ScAl2N3 [Pnma] by r2SCAN → volume 11.1 Å³ per atom
V5Mn2Zn3 [C2/m] by r2SCAN → volume 13.9 Å³ per atom
VMo2 [C2/m] by r2SCAN → volume 14.8 Å³ per atom
ordered In0.25Al0.75N [P21] by r2SCAN → volume 11.5 Å³ per atom
Y2Cr2S5 [P21/c] by r2SCAN+rVV10 → volume 19.8 Å³ per atom
ZrTa2Zn [P4mm] by r2SCAN → volume 18.3 Å³ per atom
Ag4NiTe4 [P-43m] by r2SCAN+rVV10 → volume 26.0 Å³ per atom
Bi2PdHfSe6 [P1] by r2SCAN+rVV10 → volume 26.7 Å³ per atom
Nb3Co5B2 [P4/mbm] by r2SCAN → volume 11.6 Å³ per atom
CoGe7 [R-3m] by r2SCAN → volume 20.3 Å³ per atom
Zr5B4 [Pmmm] by r2SCAN → volume 14.6 Å³ per atom
Cd3TeO5 [Immm] by r2SCAN+rVV10 → volume 14.4 Å³ per atom
PaTe2 [P-3m1] by r2SCAN+rVV10 → volume 38.4 Å³ per atom
Y2Mg4C3Se [P21/c] by r2SCAN+rVV10 → volume 18.7 Å³ per atom
Bi2CoSnO6 [C2/c] by r2SCAN+U+rVV10 → volume 13.3 Å³ per atom
IrSiO4 [P21] by r2SCAN → volume 11.2 Å³ per atom